Calculated properties

crystal, case, functional, remark, result
hydroxyl-covered monoclinic HfO2(-111) with OH densities of 2.3 nm⁻² (terminal) and 2.3 nm⁻² (bridging), "O atom (bonded to Mo, and to Hf of the surface) of intact adsorbed MoO2Cl2, adsorbed at an areal density of 0.76/nm²", r2SCAN ΔSCF on r2SCAN+rVV10 geometries, not checked against measurements, O 1s core-electron binding energy shift (ΔCEBE) relative to O bound to Mo in an isolated MoO2Cl2 molecule -2.47 eV; initial-state component of the O 1s binding energy shift with respect to O bound to Mo in gaseous MoO2Cl2 -1.02 eV; final-state contribution to the O 1s core-level shift relative to O bonded to Mo in gas-phase MoO2Cl2 -1.45 eV
InGaZnO4 in a low-density amorphous state at 4.75 g/cm³, "O atom (neighbours Ga at 1.83 Å (which has 4 O), Zn at 1.90 Å (3 O), In at 2.10 Å (5 O); 2.88 Å from the defect) at an O vacancy (charge +2; the missing O was bonded to 2 Ga and 1 Zn; nearest metals Ga at 2.5 Å, Ga at 2.9 Å, Zn at 3.0 Å, Ga at 3.6 Å and In at 3.8 Å)", LAK ΔSCF on r2SCAN geometries, "not checked against measurements; a learned potential made the glass; without the cell's charged background, about 0.2 eV higher per unit of positive charge", O 1s core-level binding energy shift relative to the O average in the defect-free film 0.72 eV
amorphous Al2O3 on an amorphous InGaZnO4 substrate, O atom (bonded to 2 Al at 1.70 to 1.75 Å and 1 In at 2.15 Å; 0.5 Å into the amorphous InGaZnO4 from the interface) in a stack, HSE06 ΔSCF, atoms' shifts narrowly missed their lab check; one small model of the interface, ΔBE(O 1s) vs. the amorphous InGaZnO4 interior mean -0.15 eV
Si-terminated bare CoSi2(111) surface (outermost trilayer Si-Co-Si), "O atom (bonded to C) of intact adsorbed CO, adsorbed at an areal density of 0.91/nm²", PBEsol ΔSCF on r2SCAN+rVV10 geometries, not checked against measurements, O 1s core-level shift (CLS) from O bound to C in gas-phase CO after conversion to the vacuum scale by adding the adsorbate-free surface's work function -5.51 eV